DFT results

Formula  Case  Method  Remark  Result
bare (001) surface of C54-TiSi2  surface Si atom (bonded to 2 Si and 4 Ti, and to S of the adsorbate; 0.2 Å above the adsorbate-free surface's top heavy atom) beside reacted SF6 (split into F3S (on Si) and 3 × F (on Ti)), coverage 0.64 × 10¹⁴ cm⁻²  r2SCAN+rVV10  the thin slab distorts; the surface is metastable, as it has a lower form; other products may be lower  shortest bond length Si-Si 2.55 Å; longest bond length Si-Si 2.57 Å; shortest bond length Si-Ti 2.65 Å; longest bond length Si-Ti 2.92 Å; bond length Si-S (to the adsorbate) 2.52 Å
H at the Σ11 (113)[1-10] symmetric tilt grain boundary in fcc Al  1.08 solute atoms per nm²  RPBE  the same calculation in r2SCAN missed its lab check  segregation energy from its most stable site in bulk Al (negative if bound) (most stable site) -0.17 eV